pristine β-Ga2O3(010), surface O atom (bonded to 2 Ga, and to Mo of the adsorbate; 0.2 Å below the adsorbate-free surface's top heavy atom) beside reacted MoF6 (split into F4Mo (on Ga and O) and 2 × F (on Ga)), θ = 0.73 nm⁻² | r²SCAN+rVV10 (remark: the surface is metastable, as it has a lower form; other products may be lower) | shortest bond length O-Ga: 1.97 Å | longest bond length O-Ga: 2.26 Å | bond length O-Mo (to the adsorbate): 1.81 Å